PBEsol on HSE06 geometries gives Si on Al's site next to a vacancy of N in wurtzite AlN in P63mc (charge -3, spin 1/2, about Cs symmetry) a net spin on all the Al atoms of 0.27 electrons, a net spin on all the N atoms of 0.37 electrons and a net spin on all the Si atoms of 0.36 electrons.
PBEsol on HSE06 geometries gives the Ru interstitial in corundum (Al2O3) (0 charge state, S = 1, near-S6 symmetry) (remark: the ground state is unsure) a net spin on all the Al atoms of 0.01 electrons, a net spin on all the O atoms of 0.48 electrons and a net spin on all the Ru atoms of 1.52 electrons.